Calculated properties

- monoclinic niobia in No. 11, nanosheet, 1 layer: PBE+D3(BJ) me* 0.74 m0